Crystal, System, Theory, Remark, Result
surface reaction SiHN(C(CH₃)(NCH₃))(CH₃)(ads) → Me-amd(ads) + SiH(ads) on Ru(0001), "Me-amd: N,N'-dimethylacetamidinate", r2SCAN+rVV10//rev-vdW-DF2, not checked against measurements, ΔE_rxn (species adsorbed separately) -0.17 eV
amorphous Si3N4 with 4.3 NH2 and 4.3 NH per nm², "reaction Si(nBu)(OH)3 → C4H11O3Si* + H* (by O-H scission, opening one of the surface's Si-N bonds; Si(nBu)(OH)3 = butyltrihydroxysilane), 1.16 nm² cell", r2SCAN+rVV10, not checked against measurements; its edge-sharing tetrahedra may be unusually reactive; one patch of a glass that a learned potential made; the slab has a lower form, "reaction energy from the separated reactants to the adsorbed products, with the surface annealed -2.11 eV"
Langmuir–Hinshelwood reaction O* + H₂O* → 2 OH* on Mo(321), -, RPBE//rev-vdW-DF2, not checked against measurements, ΔE_rxn (species adsorbed separately) -1.00 eV
reaction SiH4* + Br* → SiH3* + HBr* on Si-terminated C54-TiSi2(111) precovered with 8.8 Br per nm², slab cell with a surface area of 1.36 nm², rev-vdW-DF2, not checked against measurements; the surface itself rearranges; the layer rearranges into a lower form than its reference; an adsorbed state may be short-lived; the layer has a lower arrangement that the search missed; the search may have missed a lower arrangement of the layer; may include a further rebuilding of the surface; the layer is metastable, ΔE_rxn (species adsorbed separately) 1.36 eV
bare W(110) surface, "reaction MoOCl4 → MoOCl3* + Cl* at a full inhibitor layer of acetylacetone (enol) (bound by Hacac → C5H7O2* + ½ H2; 2.7 per nm²), less one molecule per cell,, in-plane cell area 1.48 nm²", r2SCAN+rVV10, not checked against measurements; other bonds change too, "reaction energy to the adsorbed products, relative to the separated reactants -6.28 eV"
clean (0001) facet of α-Al₂O₃, "etch step CCl4(g) → CCl3 (near the surface, with no covalent bond to it) + Cl (on 1 Al), where the CCl3 is held as a cation (CCl4 breaking its C-Cl bond), 1.37 nm² slab cell", RPBE//r2SCAN+rVV10, not checked against measurements; the product is barely a minimum, "energy of reaction, separated reactants to product 0.53 eV"
a-SiO₂ (4.1 OH/nm²), "reaction O-H* + HfCp(NMe2)3 → O-Hf(C5H5)(NMe2)2* + HNMe2 (HfCp(NMe2)3 = (cyclopentadienyl)tris(dimethylamido)hafnium) at a full inhibitor layer of pivalic acid (bound by tBuCOOH + OH* → C5H9O2* + H2O; 2.8 per nm²), less one molecule per cell,, in-plane cell area 1.45 nm²", HSE06-D3(BJ)//r2SCAN+rVV10, not checked against measurements; one patch of a glass that a learned potential made; the separated products may be too high; the slab has a lower form, "reaction energy including product desorption, relative to the separated reactants -0.80 eV"
a-HfO₂ (6.7 OH/nm²), "reaction PCl3 → PCl2* + Cl*, in-plane cell area 1.19 nm²", optB88-vdW//r2SCAN+rVV10, not checked against measurements; one patch of a glass that a learned potential made; other bonds change too, "reaction energy to the adsorbed products, relative to the separated reactants -1.91 eV"
dissociation step C2(a) → 2 C(a) on NiSi(111) with an outermost layer of Ni and Si atoms, -, r2SCAN+rVV10//rev-vdW-DF2, not checked against measurements; the surface itself rearranges, ΔE_rxn (species adsorbed separately) 0.06 eV
otherwise clean 2×1-reconstructed Si(001) under an in-plane strain of −1.5%, "reaction H* + H* → H2(g) (recombinative desorption) at the two atoms of one dimer (Si-H and Si-H), in-plane supercell area 2.29 nm²", rev-vdW-DF2//r2SCAN+rVV10, not checked against measurements, reaction energy to the separated products 1.79 eV; pre-desorption reaction energy (to adsorbed products) 1.71 eV; desorption energy of the gas-phase product 0.07 eV
Ta(CH₃)(NH₂)Cl₂* → Ta(NH₂)Cl₂* + CH₃* on the N-terminated ε-TaN(10-11) surface, -, RPBE//rev-vdW-DF2, this method puts whole depositions too far uphill, ΔE_rxn (species adsorbed separately) -0.69 eV
surface reaction SiH₃F(a) → SiH₂F(a) + H(a) on the Si termination of hexagonal MoSi₂(10-11), -, rev-vdW-DF2, not checked against measurements; the surface itself rearranges; a pose with a barely broken bond is lower, ΔE_rxn (species adsorbed separately) -0.93 eV
dissociation of adsorbed CH₃C(CH₂)CH₂ into adsorbed trimethylenemethane and H on Cu(111), tmm: trimethylenemethane, RPBE//rev-vdW-DF2, not checked against measurements, ΔE_rxn (species adsorbed separately) 0.57 eV
decomposition of surface-bound CHNH₂ to surface-bound CHNH and hydrogen adatom on Ni(111), -, r2SCAN+rVV10//rev-vdW-DF2, not checked against measurements, ΔE_rxn (species adsorbed separately) -0.47 eV